compound, system, theory, remark, d_min(H-Cu) [Å], QTAIM (Bader) atomic charge of the H solute [e], atomic volume of the H solute (Voronoi) [Å³]
"asymmetric CSL boundary of fcc Cu with an H interstitial, Σ75, 52.2°, (3 -4 0)/(2 -11 10)", "site 18 of 151, sorted from most to least stable with an ML potential, 1.04 solute atoms nm⁻²", r2SCAN, may depend on the cell's size, 1.70, -0.26, 8.1